Task: estimate the r²SCAN result for a pair made of oxygen in an interstitial position and oxygen in an interstitial position in zinc-blende SiGe in F-43m (an ordered alloy, charge 0, Cs symmetry, local vibrational mode: the 7th highest of 7, in a phonon gap).
Answer: angle between ⟨100⟩ and the displacement of one of the two O atoms in the defect 24 deg